Computed values

1. rutile titanium(IV) oxide (P4₂/mnm, #136), substitutional Hg on the Ti site, overall spin moment 0 μB when the defect charge is +2, 1 μB when it is +1: DD-r2SCAN + one-dimensional multiphonon theory with HSE06 coupling (remark: one charge is never the lowest (negative U); depends on the cell's size; the host also self-traps holes; from an extrapolated curve; other routes probably dominate; such values missed their lab check badly, and real capture can be far faster) direct non-radiative multiphonon capture cross-section for holes at 300 K, defect initially in charge state +1 6.5e-17 cm²
2. 4H-carborundum (P6₃mc, #186), complex of substitutional As on the Si site and substitutional vanadium on the Si site, hk configuration on Si sites, total magnetic moment 1 μ_B for q = +1 and 2 μ_B for q = 0: HISS + one-dimensional multiphonon theory with HSE06 coupling (remark: other routes probably dominate; such values missed their lab check badly, and real capture can be far faster) direct nonradiative multiphonon electron capture cross section at T = 300 K, initial charge state +1 1.3e-22 cm²
3. α-quartz silicon(IV) oxide (P3₂21, #154), complex of a vacant O site and a H interstitial defect, overall spin moment 0 μB when the defect charge is +1, 1 μB when it is 0: HSE06 + one-dimensional multiphonon theory (remark: one charge is never the lowest (negative U); one vibration describes it poorly; from an extrapolated curve; near or past the s-wave limit, so it only shows fast capture; such values missed their lab check badly, and real capture can be far faster) direct nonradiative multiphonon electron capture cross section at T = 300 K, initial charge state +1 3.5e-14 cm², direct nonradiative multiphonon electron capture cross section at T = 450 K, initial charge state +1 5e-14 cm², nonradiative electron capture coefficient at 300 K, direct multiphonon emission, for a center initially in charge state +1 5.9e-07 cm³/s, thermal activation energy of σn near 300 K, electron capture at q = +1 0.03 eV
4. β-trisilicon tetranitride, complex of substitutional P on the Si site and substitutional P on the Si site, M_tot = 1 μ_B at q = +1, M_tot = 0 μ_B at q = 0, metastable state at q = 0: r2SCAN + one-dimensional multiphonon theory with HSE06 coupling (remark: one charge is never the lowest (negative U); other routes probably dominate; depends on where the coupling is taken; such values missed their lab check badly, and real capture can be far faster) direct nonradiative multiphonon electron capture cross section at T = 300 K, initial charge state +1 2.6e-15 cm²
5. monoclinic hafnium(IV) oxide, complex of substitutional N on the O site and substitutional N on the O site, at O sites with 3 Hf neighbors (average 2.08 Å) and 3 Hf neighbors (average 2.08 Å), spin moment 1 μB in the +3 charge state and 2 μB in the +2 charge state, with the +3 charge state in a metastable structure: DD-r2SCAN + one-dimensional multiphonon theory with HSE06 coupling (remark: it has rearranged away from the named sites; the spin is unsure; the host also self-traps holes; the repulsion is overstated; such values missed their lab check badly, and real capture can be far faster) direct non-radiative multiphonon capture cross-section for holes at 300 K, defect initially in charge state +2 1.8e-21 cm²
6. alpha-aluminum(III) oxide, substitutional Ag on the Al site, overall spin moment 1 μB when the defect charge is +1, 2 μB when it is 0: r2SCAN + one-dimensional multiphonon theory with HSE06 coupling (remark: from an extrapolated curve; other routes probably dominate; depends on where the coupling is taken; such values missed their lab check badly, and real capture can be far faster) direct non-radiative multiphonon capture cross-section for holes at 300 K, defect initially in charge state 0 1.8e-20 cm²
7. monoclinic gallium sesquioxide, complex of substitutional Fe on the Ga site and a H interstitial defect, Ga site, CN = 6 (O), d_avg = 2.00 Å, M = 5 μB (q = +1), 4 μB (q = 0), metastable at q = +1: DD-r2SCAN + one-dimensional multiphonon theory with HSE06 coupling (remark: other routes probably dominate; such values missed their lab check badly, and real capture can be far faster) direct nonradiative multiphonon electron capture cross section at T = 300 K, initial charge state +1 1.5e-17 cm²
8. Si (elemental silicon), complex of C at a substitutional site and Te at a substitutional site, overall spin moment 1 μB when the defect charge is +1, 0 μB when it is 0: HSE06 + one-dimensional multiphonon theory (remark: from an extrapolated curve; other routes probably dominate; such values missed their lab check badly, and real capture can be far faster) direct nonradiative multiphonon electron capture cross section at T = 300 K, initial charge state +1 7e-19 cm², direct nonradiative multiphonon electron capture cross section at T = 150 K, initial charge state +1 1.1e-19 cm², direct nonradiative multiphonon electron capture cross section at T = 450 K, initial charge state +1 4e-18 cm², nonradiative electron capture coefficient at 300 K, direct multiphonon emission, for a center initially in charge state +1 1.5e-11 cm³/s, thermal activation energy of σn near 300 K, electron capture at q = +1 0.10 eV
9. HfZrO4 (Pc), Ag on Hf's site, net spin 1 μB at charge 0 and 0 μB at charge -1: HSE06 + one-dimensional multiphonon theory (remark: the host also self-traps holes; near or past the s-wave limit, so it only shows fast capture; such values missed their lab check badly, and real capture can be far faster) direct non-radiative multiphonon capture cross-section for holes at 300 K, defect initially in charge state -1 2.7e-13 cm², direct non-radiative multiphonon capture cross-section for holes at 150 K, defect initially in charge state -1 5e-13 cm², direct non-radiative multiphonon capture cross-section for holes at 450 K, defect initially in charge state -1 1.9e-13 cm², Cp (300 K, direct multiphonon capture, defect charge q = -1 before capture) 2e-06 cm³/s, thermal activation energy of σp near 300 K, hole capture by the defect in charge state -1 -0.02 eV
10. zinc blende ZnS, substitutional P on the S site, overall spin moment 1 μB when the defect charge is 0, 0 μB when it is -1: r2SCAN + one-dimensional multiphonon theory with HSE06 coupling (remark: from an extrapolated curve; other routes probably dominate; near or past the s-wave limit, so it only shows fast capture; such values missed their lab check badly, and real capture can be far faster) direct non-radiative multiphonon capture cross-section for holes at 300 K, defect initially in charge state -1 1.2e-13 cm²
11. ZnTe (F-43m), Sb on Zn's site, net spin 1 μB at charge +2 and 0 μB at charge +1: DD-r2SCAN + one-dimensional multiphonon theory with HSE06 coupling (remark: other routes probably dominate; such values missed their lab check badly, and real capture can be far faster) direct non-radiative multiphonon capture cross-section for holes at 300 K, defect initially in charge state +1 2.4e-19 cm²
12. InGaZnO₄ (indium gallium zinc oxide) (P2/m, #10), complex of a Ga-on-Zn antisite defect and the O self-interstitial, no cation disorder, net spin moment per supercell 1 μB in charge state 0 and 0 μB in charge state -1: DD-r2SCAN + one-dimensional multiphonon theory with HSE06 coupling (remark: one charge is never the lowest (negative U); other routes probably dominate; such values missed their lab check badly, and real capture can be far faster) direct non-radiative multiphonon capture cross-section for holes at 300 K, defect initially in charge state -1 1.2e-18 cm²